Relaxed structures from a DFT study of W on Ge's site at the 30° Shockley partial in Ge (Fd-3m)

They can include metastable forms and reference structures, such as a clean host or a free molecule. Learned potentials proposed many of the starting structures, and made any amorphous part.

The defect in the dipole's cell (Ge575W, charge -1, net moment 1 μB), relaxed in r2SCAN:
576
Lattice="21.4749 -19.7064 0.976 20.3655 19.7064 -0.8394 0 0 16.0607" pbc="T T T"
Ge 12.505 6.944 -0.272
Ge 12.513 9.428 -0.311
Ge 28.772 10.236 -0.299
Ge 17.222 6.146 -0.154
Ge 26.504 6.931 -0.212
Ge 26.477 9.386 -0.214
Ge 14.854 10.239 -0.199
Ge 14.881 12.709 -0.17
Ge 21.938 2.865 -0.055
Ge 17.275 3.688 -0.089
Ge 24.245 3.678 -0.088
Ge 24.19 6.131 -0.146
Ge 19.545 6.959 -0.133
Ge 19.525 9.417 -0.144
Ge 21.846 10.232 -0.149
Ge 21.855 12.691 -0.115
Ge 17.222 13.519 -0.113
Ge 24.172 13.505 -0.149
Ge 24.209 15.965 -0.079
Ge 17.287 15.98 -0.035
Ge 19.626 16.808 -0.019
Ge 19.732 -0.416 0.09
Ge 15.194 0.405 0.078
Ge 22.027 0.409 0.062
Ge 17.582 -3.697 0.226
Ge 19.885 -2.871 0.202
Ge 12.931 -0.432 0.157
Ge 24.608 -3.622 0.267
Ge 12.968 -2.904 0.288
Ge 26.955 -2.767 0.341
Ge 29.337 -6.944 0.464
Ge 10.747 -6.311 0.452
Ge 10.741 -3.903 0.456
Ge 8.411 -7.037 0.574
Ge 31.685 -6.132 0.615
Ge 31.716 -3.673 0.612
Ge 6.144 -2.899 0.698
Ge 34.062 -2.863 0.932
Ge 6.205 -0.411 0.876
Ge 3.95 0.429 0.972
Ge 41.293 -0.424 1.104
Ge 39.007 0.417 1.161
Ge 4.233 2.888 1.201
Ge 34.246 -0.401 1.324
Ge 6.602 3.69 1.285
Ge 6.648 6.158 1.377
Ge 34.546 3.751 1.471
Ge 34.575 6.189 1.517
Ge 8.997 6.942 1.596
Ge 29.947 6.962 1.624
Ge 32.244 2.951 1.651
Ge 27.773 3.548 1.699
Ge 27.68 6.039 1.743
Ge 29.94 9.41 1.667
Ge 11.357 10.248 1.686
Ge 9.599 -0.657 1.793
Ge 11.432 2.812 1.762
Ge 13.752 3.673 1.842
Ge 13.71 6.139 1.764
Ge 16.039 6.96 1.839
Ge 16.029 9.424 1.822
Ge 25.318 10.212 1.802
Ge 25.316 12.664 1.837
Ge 30.047 -0.502 1.86
Ge 18.452 2.864 1.944
Ge 25.427 2.877 1.923
Ge 20.764 3.682 1.942
Ge 20.71 6.138 1.884
Ge 23.025 6.952 1.862
Ge 23.002 9.405 1.853
Ge 18.359 10.238 1.862
Ge 18.377 12.699 1.895
Ge 20.704 13.517 1.904
Ge 20.758 15.976 1.98
Ge 23.08 16.805 1.954
Ge 16.278 -0.419 2.141
Ge 23.188 -0.418 2.083
Ge 11.745 0.383 2.137
Ge 18.576 0.409 2.098
Ge 25.457 0.428 2.065
Ge 18.765 -16.816 2.178
Ge 21.087 -15.984 2.164
Ge 21.139 -13.525 2.243
Ge 21.063 -3.691 2.221
Ge 16.417 -2.877 2.232
Ge 23.37 -2.865 2.239
Ge 16.517 -12.696 2.292
Ge 23.465 -12.704 2.266
Ge 16.521 -10.246 2.324
Ge 23.484 -10.241 2.303
Ge 18.833 -9.422 2.291
Ge 18.811 -6.968 2.283
Ge 25.807 -6.958 2.345
Ge 14.168 -6.174 2.344
Ge 21.123 -6.146 2.279
Ge 14.126 -3.718 2.293
Ge 32.186 0.591 2.295
Ge 11.888 -9.482 2.439
Ge 25.811 -9.424 2.358
Ge 28.135 -6.141 2.44
Ge 28.143 -3.68 2.374
Ge 9.582 -3.015 2.43
Ge 30.495 -10.279 2.536
Ge 11.879 -7.039 2.47
Ge 30.483 -2.849 2.547
Ge 32.859 -6.985 2.641
Ge 7.256 -6.225 2.6
Ge 7.278 -3.785 2.65
Ge 35.201 -6.173 2.813
Ge 7.579 0.374 2.801
Ge 35.27 -3.706 2.904
Ge 37.628 -2.899 2.967
Ge 2.836 -0.427 2.971
Ge 0.553 0.417 3.028
Ge 37.888 -0.436 3.162
Ge 35.624 0.393 3.24
Ge 7.801 2.824 3.275
Ge 35.695 2.877 3.421
Ge 33.419 6.997 3.542
Ge 31.081 3.849 3.623
Ge 10.175 6.083 3.642
Ge 31.085 6.259 3.648
Ge 10.171 3.586 3.696
Ge 12.521 9.412 3.721
Ge 28.788 10.219 3.703
Ge 28.852 2.839 3.789
Ge 12.513 6.933 3.752
Ge 26.522 6.915 3.762
Ge 26.486 9.378 3.784
Ge 14.856 10.237 3.824
Ge 28.924 0.364 3.888
Ge 14.943 2.859 3.897
Ge 17.266 3.682 3.931
Ge 24.248 3.691 3.92
Ge 17.214 6.142 3.865
Ge 24.198 6.141 3.867
Ge 19.538 6.958 3.884
Ge 19.523 9.417 3.871
Ge 21.845 10.234 3.865
Ge 14.882 12.707 3.856
Ge 21.86 12.693 3.898
Ge 17.221 13.516 3.912
Ge 24.18 13.51 3.861
Ge 24.228 15.97 3.931
Ge 21.945 2.867 3.959
Ge 17.285 15.977 3.996
Ge 19.619 16.807 4.007
Ge 19.768 -0.412 4.104
Ge 26.645 -0.418 4.064
Ge 15.066 0.404 4.13
Ge 22.056 0.413 4.084
Ge 22.222 -16.816 4.164
Ge 17.631 -15.984 4.209
Ge 24.561 -15.985 4.193
Ge 17.591 -3.697 4.24
Ge 19.891 -2.868 4.217
Ge 12.761 -0.457 4.236
Ge 17.668 -13.527 4.28
Ge 24.621 -13.523 4.277
Ge 19.983 -12.703 4.26
Ge 19.993 -10.244 4.296
Ge 15.362 -9.429 4.341
Ge 22.313 -9.424 4.306
Ge 15.343 -6.978 4.339
Ge 22.293 -6.965 4.297
Ge 17.648 -6.152 4.291
Ge 24.615 -6.149 4.332
Ge 24.564 -3.691 4.266
Ge 12.969 -2.906 4.31
Ge 26.882 -2.866 4.307
Ge 26.96 -12.71 4.35
Ge 13.064 -10.277 4.416
Ge 26.987 -10.24 4.381
Ge 29.328 -9.432 4.515
Ge 29.342 -6.951 4.475
Ge 10.699 -6.184 4.475
Ge 10.683 -3.719 4.488
Ge 8.407 -7.037 4.585
Ge 31.691 -6.132 4.611
Ge 31.723 -3.657 4.568
Ge 6.187 -2.928 4.704
Ge 6.403 -0.46 4.822
Ge 34.098 -2.872 4.906
Ge 4.103 0.407 4.936
Ge 32.282 0.61 4.871
Ge 34.434 -0.426 5.221
Ge 41.238 -0.425 5.16
Ge 38.955 0.416 5.223
Ge 4.257 2.878 5.205
Ge 6.617 3.682 5.281
Ge 34.576 3.767 5.444
Ge 6.658 6.154 5.383
Ge 32.28 2.971 5.533
Ge 34.587 6.205 5.523
Ge 9.003 6.943 5.609
Ge 29.948 7.011 5.69
Ge 29.94 9.446 5.709
Ge 11.352 10.264 5.701
Ge 11.401 2.795 5.794
Ge 27.709 3.685 5.804
Ge 13.698 6.131 5.796
Ge 27.66 6.139 5.787
Ge 16.027 9.418 5.842
Ge 25.318 10.21 5.803
Ge 25.312 12.661 5.85
Ge 30.239 -0.404 5.854
Ge 25.411 2.868 5.931
Ge 13.733 3.658 5.87
Ge 20.713 6.141 5.895
Ge 16.032 6.953 5.859
Ge 23.026 6.958 5.872
Ge 23.002 9.409 5.866
Ge 18.36 10.233 5.88
Ge 18.382 12.694 5.913
Ge 20.71 13.516 5.918
Ge 18.457 2.867 5.956
Ge 20.767 3.686 5.952
Ge 20.768 15.975 5.992
Ge 23.094 16.803 5.965
Ge 16.311 -0.421 6.11
Ge 23.22 -0.415 6.107
Ge 18.596 0.412 6.086
Ge 25.512 0.412 6.066
Ge 18.758 -16.816 6.2
Ge 21.082 -15.982 6.186
Ge 21.065 -3.688 6.238
Ge 16.424 -2.877 6.239
Ge 23.376 -2.868 6.248
Ge 21.135 -13.523 6.261
Ge 16.527 -12.687 6.301
Ge 23.461 -12.698 6.284
Ge 16.526 -10.237 6.339
Ge 23.483 -10.236 6.319
Ge 18.837 -9.418 6.308
Ge 18.812 -6.963 6.303
Ge 21.124 -6.144 6.297
Ge 14.134 -3.716 6.314
Ge 11.57 0.357 6.261
Ge 11.895 -9.47 6.427
Ge 25.814 -9.418 6.376
Ge 11.886 -7.034 6.434
Ge 25.809 -6.952 6.357
Ge 14.178 -6.171 6.351
Ge 28.143 -6.127 6.446
Ge 28.109 -3.656 6.359
Ge 30.451 -2.812 6.456
Ge 30.496 -10.276 6.554
Ge 7.251 -6.232 6.619
Ge 9.55 -3.004 6.579
Ge 32.847 -6.962 6.658
Ge 7.256 -3.794 6.698
Ge 35.192 -6.164 6.834
Ge 35.241 -3.695 6.93
Ge 2.908 -0.426 6.93
Ge 7.391 0.414 6.927
Ge 37.599 -2.889 6.986
Ge 0.625 0.418 6.997
Ge 37.765 -0.417 7.213
Ge 9.526 -0.651 7.258
Ge 35.47 0.45 7.299
Ge 7.764 2.849 7.31
Ge 35.66 2.917 7.437
Ge 31.147 3.72 7.609
Ge 33.432 7.011 7.554
Ge 10.153 3.596 7.719
Ge 10.166 6.092 7.663
Ge 31.132 6.175 7.65
Ge 12.507 9.446 7.747
Ge 28.773 10.248 7.726
Ge 28.864 2.897 7.814
Ge 12.502 6.955 7.775
Ge 26.489 6.97 7.794
Ge 26.47 9.414 7.806
Ge 14.854 10.242 7.839
Ge 29.061 0.449 7.864
Ge 14.962 2.854 7.908
Ge 17.275 3.69 7.944
Ge 24.24 3.688 7.93
Ge 17.224 6.148 7.88
Ge 24.186 6.142 7.879
Ge 19.547 6.961 7.899
Ge 19.529 9.419 7.889
Ge 21.849 10.235 7.883
Ge 14.878 12.712 7.871
Ge 21.857 12.692 7.917
Ge 17.221 13.519 7.922
Ge 24.177 13.499 7.882
Ge 21.937 2.865 7.971
Ge 17.281 15.98 8.003
Ge 24.213 15.96 7.954
Ge 19.624 16.809 8.016
Ge 19.741 -0.413 8.121
Ge 26.755 -0.401 8.05
Ge 15.189 0.405 8.112
Ge 22.04 0.409 8.092
Ge 22.241 -16.815 8.171
Ge 17.619 -15.98 8.226
Ge 24.577 -15.984 8.198
Ge 19.891 -2.868 8.234
Ge 12.927 -0.431 8.189
Ge 17.664 -13.521 8.296
Ge 24.629 -13.521 8.286
Ge 19.983 -12.699 8.277
Ge 19.998 -10.24 8.312
Ge 22.318 -9.417 8.323
Ge 22.303 -6.957 8.312
Ge 17.642 -6.147 8.309
Ge 24.626 -6.138 8.347
Ge 17.588 -3.691 8.257
Ge 24.572 -3.677 8.278
Ge 12.969 -2.902 8.319
Ge 26.895 -2.85 8.323
Ge 26.969 -12.713 8.361
Ge 13.052 -10.249 8.431
Ge 26.991 -10.239 8.396
Ge 15.362 -9.428 8.357
Ge 15.336 -6.977 8.357
Ge 29.327 -9.417 8.529
Ge 29.332 -6.93 8.493
Ge 10.749 -6.306 8.482
Ge 10.742 -3.9 8.486
Ge 8.412 -7.028 8.602
Ge 31.668 -6.071 8.614
Ge 31.666 -3.574 8.578
Ge 6.147 -2.901 8.729
Ge 34.05 -2.836 8.927
Ge 6.204 -0.412 8.908
Ge 3.95 0.43 9.005
Ge 41.309 -0.424 9.13
Ge 39.03 0.42 9.177
Ge 4.235 2.891 9.233
Ge 34.318 -0.384 9.312
Ge 6.604 3.696 9.318
Ge 6.65 6.166 9.411
Ge 34.575 3.78 9.487
Ge 34.592 6.216 9.543
Ge 8.998 6.956 9.629
Ge 32.258 3.047 9.654
Ge 29.958 7.013 9.666
Ge 29.945 9.449 9.703
Ge 11.334 10.325 9.726
Ge 9.597 -0.658 9.825
Ge 11.433 2.811 9.793
Ge 27.688 3.745 9.809
Ge 13.712 6.139 9.798
Ge 27.656 6.184 9.79
Ge 25.323 10.207 9.842
Ge 30.11 -0.369 9.94
Ge 25.41 2.878 9.937
Ge 13.752 3.672 9.875
Ge 20.713 6.139 9.914
Ge 16.04 6.962 9.871
Ge 23.027 6.956 9.892
Ge 16.03 9.427 9.857
Ge 23.005 9.409 9.884
Ge 18.361 10.239 9.894
Ge 18.377 12.701 9.929
Ge 25.32 12.661 9.872
Ge 20.705 13.518 9.936
Ge 25.546 0.422 10.042
Ge 18.455 2.864 9.973
Ge 20.768 3.683 9.971
Ge 20.758 15.977 10.012
Ge 23.082 16.803 9.986
Ge 23.247 -0.407 10.09
Ge 18.576 0.41 10.123
Ge 18.773 -16.812 10.203
Ge 21.094 -15.981 10.193
Ge 16.279 -0.42 10.169
Ge 11.743 0.382 10.169
Ge 32.28 0.68 10.183
Ge 21.143 -13.521 10.273
Ge 16.532 -12.679 10.321
Ge 23.469 -12.698 10.297
Ge 23.488 -10.234 10.334
Ge 18.842 -9.412 10.322
Ge 18.819 -6.958 10.314
Ge 21.133 -6.138 10.311
Ge 14.13 -3.712 10.324
Ge 21.078 -3.682 10.253
Ge 16.422 -2.875 10.263
Ge 23.391 -2.859 10.266
Ge 16.531 -10.231 10.354
Ge 25.817 -9.413 10.391
Ge 25.81 -6.946 10.376
Ge 14.174 -6.166 10.375
Ge 28.096 -3.643 10.385
Ge 11.898 -9.462 10.471
Ge 11.884 -7.024 10.502
Ge 28.138 -6.114 10.472
Ge 9.584 -3.016 10.463
Ge 30.411 -2.763 10.517
Ge 30.493 -10.258 10.571
Ge 7.259 -6.227 10.634
Ge 32.813 -6.868 10.698
Ge 7.28 -3.787 10.683
Ge 35.186 -6.147 10.844
Ge 7.578 0.375 10.832
Ge 35.219 -3.682 10.94
Ge 37.601 -2.891 10.995
Ge 2.835 -0.428 11.005
Ge 0.552 0.419 11.063
Ge 37.926 -0.436 11.18
Ge 35.678 0.404 11.251
Ge 7.801 2.825 11.305
Ge 35.707 2.89 11.443
Ge 33.434 7.013 11.572
Ge 10.171 3.588 11.725
Ge 31.101 3.892 11.653
Ge 10.175 6.087 11.67
Ge 31.096 6.295 11.684
Ge 12.512 9.435 11.738
Ge 28.791 10.221 11.75
Ge 28.866 0.559 11.821
Ge 28.831 2.996 11.818
Ge 12.51 6.948 11.773
Ge 26.519 6.927 11.85
Ge 26.486 9.387 11.842
Ge 14.947 2.854 11.925
Ge 24.251 3.693 11.949
Ge 17.217 6.141 11.894
Ge 24.198 6.143 11.895
Ge 19.541 6.957 11.915
Ge 19.526 9.416 11.901
Ge 14.851 10.25 11.85
Ge 21.848 10.233 11.898
Ge 14.87 12.723 11.885
Ge 21.862 12.692 11.929
Ge 17.214 13.523 11.941
Ge 24.183 13.507 11.896
Ge 21.948 2.867 11.987
Ge 17.269 3.68 11.96
Ge 17.27 15.985 12.024
Ge 24.23 15.968 11.963
Ge 19.609 16.81 12.034
Ge 19.78 -0.412 12.119
Ge 26.651 -0.382 12.105
Ge 22.071 0.414 12.086
Ge 22.223 -16.813 12.195
Ge 17.642 -15.975 12.233
Ge 24.563 -15.98 12.225
Ge 19.902 -2.866 12.248
Ge 15.068 0.401 12.158
Ge 17.676 -13.517 12.31
Ge 24.624 -13.515 12.309
Ge 19.991 -12.694 12.291
Ge 20.001 -10.234 12.327
Ge 22.321 -9.412 12.339
Ge 22.306 -6.951 12.33
Ge 17.654 -6.147 12.323
Ge 17.599 -3.693 12.271
Ge 24.586 -3.666 12.304
Ge 12.97 -2.907 12.341
Ge 12.762 -0.458 12.266
Ge 26.963 -12.697 12.383
Ge 13.072 -10.265 12.447
Ge 26.992 -10.222 12.416
Ge 15.37 -9.42 12.373
Ge 15.348 -6.971 12.37
Ge 24.63 -6.128 12.368
Ge 26.908 -2.826 12.363
Ge 29.331 -9.399 12.548
Ge 29.34 -6.906 12.517
Ge 10.701 -6.183 12.51
Ge 10.684 -3.719 12.521
Ge 8.408 -7.036 12.623
Ge 31.64 -5.95 12.679
Ge 6.188 -2.929 12.735
Ge 32.48 0.708 12.669
Ge 31.578 -3.383 12.75
Ge 6.401 -0.46 12.854
Ge 34.05 -2.838 12.955
Ge 4.101 0.408 12.969
Ge 34.516 -0.423 13.243
Ge 41.23 -0.423 13.196
Ge 4.256 2.879 13.236
Ge 38.945 0.42 13.265
Ge 6.617 3.684 13.311
Ge 6.659 6.157 13.412
Ge 34.604 3.786 13.472
Ge 30.401 0.074 13.647
Ge 32.31 2.999 13.554
Ge 34.596 6.217 13.557
Ge 9.003 6.949 13.635
Ge 29.952 6.984 13.745
Ge 11.346 10.288 13.714
Ge 11.402 2.794 13.822
Ge 13.699 6.128 13.812
Ge 29.943 9.426 13.752
Ge 13.735 3.655 13.892
Ge 20.715 6.138 13.926
Ge 27.677 6.079 13.858
Ge 16.032 6.954 13.884
Ge 23.029 6.951 13.908
Ge 16.026 9.42 13.865
Ge 23.003 9.404 13.899
Ge 18.359 10.233 13.906
Ge 25.317 10.209 13.855
Ge 18.381 12.695 13.938
Ge 25.312 12.661 13.89
Ge 20.708 13.516 13.946
Ge 18.459 2.864 13.985
Ge 25.42 2.89 13.961
Ge 27.763 3.603 13.952
Ge 20.77 3.682 13.985
Ge 20.765 15.976 14.017
Ge 23.091 16.805 13.991
Ge 16.317 -0.423 14.135
Ge 23.192 -0.411 14.125
Ge 18.604 0.41 14.107
Ge 25.465 0.441 14.085
Ge 18.754 -16.812 14.231
Ge 21.081 -15.979 14.217
Ge 21.138 -13.518 14.293
Ge 16.536 -12.679 14.333
Ge 23.464 -12.689 14.316
Ge 18.842 -9.413 14.341
Ge 18.817 -6.959 14.335
Ge 21.13 -6.139 14.331
Ge 14.134 -3.72 14.345
Ge 21.076 -3.684 14.274
Ge 16.424 -2.879 14.268
Ge 23.388 -2.857 14.288
Ge 11.572 0.356 14.29
Ge 16.531 -10.232 14.371
Ge 23.491 -10.224 14.351
Ge 25.82 -9.397 14.41
Ge 25.826 -6.923 14.397
Ge 14.176 -6.175 14.383
Ge 28.149 -3.583 14.43
Ge 11.894 -9.48 14.462
Ge 11.886 -7.041 14.468
Ge 28.157 -6.079 14.492
Ge 30.496 -10.269 14.578
Ge 9.55 -3.004 14.611
Ge 32.829 -6.928 14.672
Ge 7.25 -6.232 14.655
Ge 7.256 -3.794 14.73
Ge 30.399 -2.52 14.831
Ge 35.18 -6.149 14.864
Ge 35.227 -3.679 14.965
Ge 37.588 -2.884 15.017
Ge 2.901 -0.425 14.962
Ge 0.616 0.418 15.033
Ge 7.393 0.413 14.956
Ge 9.528 -0.651 15.287
Ge 37.738 -0.412 15.257
Ge 7.764 2.848 15.338
Ge 35.433 0.457 15.371
Ge 35.652 2.921 15.481
W 29.107 -0.274 15.623
Ge 33.4 6.96 15.589
Ge 31.077 3.55 15.653
Ge 10.153 3.594 15.746
Ge 10.166 6.09 15.688
Ge 31.109 6.053 15.687
Ge 28.914 2.334 15.824
Ge 14.961 2.855 15.935
Ge 26.683 -0.231 16.129
Ge 22.236 -16.815 16.202
Ge 24.574 -15.986 16.228
Ge 17.614 -15.981 16.261
Ge 17.664 -13.521 16.33
Ge 24.628 -13.523 16.315
Ge 19.984 -12.696 16.309
Ge 20.003 -10.234 16.343
Ge 22.318 -6.939 16.345
Ge 17.634 -6.156 16.34
Ge 26.967 -12.716 16.39
Ge 26.991 -10.243 16.425
Ge 15.348 -9.449 16.389
Ge 22.325 -9.405 16.355
Ge 15.327 -6.993 16.388
Ge 24.645 -6.1 16.385
Ge 13.036 -10.287 16.464
Ge 29.327 -9.426 16.558
